Simulation summary

## Rb2NaAl6F21 in C2, Nd on Na's site, in the growth that favours it most
r²SCAN with HSE06 band edges results
remark: further charges may be stable; By its imaginary polar vibration the perfect crystal would distort at 0 K, and these numbers are for the undistorted form
formation energy with Fermi level at valence band top (charge +2): -12.17 eV
formation energy with Fermi level at valence band top (charge +1): -4.37 eV
formation energy with Fermi level at valence band top (charge 0): 5.13 eV